DFT results

monoclinic Cd1 Cs1 Ga1 Hg1 Se4 [C2] | DFT (LDA) (remark: doubtful: it includes the strain energy of another functional's geometry) | energy of mixing ΔE_mix (reference states: CsHg₂GaSe₄ and CsCd₂GaSe₄, both in space group I222): 11.64 meV/atom
cubic Ag1 Al1 Cl6 Cs2 [Fm3̄m] | DFT-PBEsol | calculated E_gap: 2.05 eV
orthorhombic Hf1 Si1 [Cmcm] | PET-OMAD-S (machine-learned potential) | shear modulus (VRH average): 79.80 GPa | aggregate Young's modulus Y (VRH): 201.7 GPa | energy difference ΔE with respect to the Pnma phase: 4.82 meV/atom | ν_VRH: 0.264 | longitudinal wave velocity of the polycrystalline aggregate: 4.924 km/s | vt (polycrystal): 2.788 km/s
cubic N1 Ti1 [Pm3̄m] | DFT-r2SCAN | calculated E_gap: 0.00 eV; vs measured: N1 Ti1 (rock-salt (B1), Fm-3m): band gap 0 eV (a metal, no gap)
cubic Pd1 Ti3 [Pm3̄n] | DFT-PBEsol | DOS near EF (about ±0.2 eV): 1.331 states/eV per atom | shear modulus (VRH average): 49.49 GPa | aggregate Young's modulus Y (VRH): 133.8 GPa | C11: 237.0 GPa | C12: 107.6 GPa | C44: 41.33 GPa
tetragonal Al1 Mo1 Ni6 [P4/mmm] | DFT-PBEsol | wavenumber of the lowest-lying optical phonon at the Brillouin zone centre (negative if imaginary): 155.5 cm-1
monoclinic In2 Y1 Zn1 [C2/m] | DFT-HSE06 | calculated E_gap: 0.00 eV
tetragonal Hf3 Se2 [I4/mmm], uniaxially strained by +0.5% along [110] | DFT (LDA) | calculated E_gap: 0.00 eV
tetragonal ordered CuIn₀.₅Ga₀.₅S₂ [I4̄2m] | DFT-HSE06 | calculated E_gap: 1.46 eV
hexagonal MgB₂ | LDA (VWN) | DOS near EF (about ±0.4 eV): 0.230 states/eV per atom
Sr2TiNbO6 [I4/m], +3% uniaxial strain along [110], other dimensions held | DFT-r2SCAN | DOS near EF (about ±0.2 eV): 0.228 states/eV per atom | E(ε) − E(0): 10.67 meV/atom | applied uniaxial stress (σ > 0 for tension): 8.679 GPa
rhombohedral Ba1 La1 O6 Ru1 Sr1 [R3], uniaxially strained by -1.5% along [112̄0] | MACE-MPA-0 (machine-learned potential) (remark: not the ground state) | E(ε) − E(0): 0.145 meV/atom | applied uniaxial stress (σ > 0 for tension): -0.018 GPa
Nb6WAl [Cmmm] | r²SCAN+SOC | DOS near EF (about ±0.2 eV): 0.762 states/eV per atom
tetragonal Pd1 Zr2 [I4/mcm] | DFT-r2SCAN | DOS near EF (about ±0.2 eV): 1.074 states/eV per atom
tetragonal Cu2 Mn1 Pt1 [I4/mmm], ε = +4.5% along [110], all other strain components zero | DFT-HSE06 | magnetic moment: 1.15 μB/atom
triclinic ordered NbOI₀.₅Br₁.₅ [P1], uniaxially strained by +3% along [010] | CHGNet 0.3.0+D3(BJ) (machine-learned potential) (remark: doubtful: it relaxed to a cell whose proportions differ from the given one's by over 8%) | wavenumber of the lowest-lying optical phonon at the Brillouin zone centre (negative if imaginary): 23.86 cm-1